PBEsol on HSE06 geometries gives a vanadium-for-B substitution in c-boron nitride (charge 0, spin 1, about Td symmetry, nucleus: B with 4 N at 1.56 to 1.57 Å, 4.42 Å from the atom with the most spin, mean of 12 alike) an isotropic component of the boron-11 hyperfine interaction of 0.00 MHz, an A_dip(¹¹B) (A∥ = A_iso + 2A_dip) of 0.27 MHz, a nuclear quadrupole coupling constant of ¹¹B of 0.02 MHz and a ∫(ρ↑ − ρ↓) dV over the atom's Voronoi cell of 0.000 electrons.